Crystal  Space group  Case  Functional  Result
monoclinic Na2Sn2S3  Cm  -  DD-r²SCANH with spin-orbit coupling  excess of the least direct gap over the band gap by DD-r2SCANH 0.05 eV
hexagonal Ru2B  P63/mmc  spin-orbit: if heavy  phonons alone in r²SCAN, at 300 K  phonon-limited resistivity at 300 K 8.84 μΩ cm; mean free path of electrons at 300 K in r2SCAN, with any correction for spin-orbit coupling 12.8 nm
cubic CoBe4Si  F-43m  spin-orbit: if heavy  linear response in r²SCAN  electron-phonon coupling λ 0.33
monoclinic CeSn7O16  P21/c  temperature: 300  r2SCAN  lattice thermal conductivity along c at 300 K by the Boltzmann equation in r2SCAN 6.57 W/(m K)